DFT results

DFT-PBEsol predicts that AuRh3 [P-6m2] (on the lattice of IrRh3) has a basal-plane ρe-ph at room temperature of 14.86 micro-ohm cm, a ρph(300 K) along c of 16.05 micro-ohm cm, an electron-phonon coupling constant λ of 0.529 and an electron mean free path at room temperature of 3.736 nm.